First-principles data

r2SCAN gives CoPdSi2 (space group P21/m) (1 + 1 superlattice) an avg. distance from Pd to its 10 NNs of 2.618 Å and an avg. distance from Co to its 10 NNs of 2.509 Å.